DFT results

crystal & space group & system & theory & result \\
\hline
Zn2GeTe4 & I-4, no. 82 & temperature: 600, bands: hse06, carriers: electrons, doping: 19 & strained cells' levels (r²SCAN, without spin-orbit coupling) & deformation potential Ξ of the conduction band 1.0 eV \\
HgGaSi5As3 & P1 & - & r²SCAN+rVV10 & formation energy from the elements -0.06 eV atom⁻¹ \\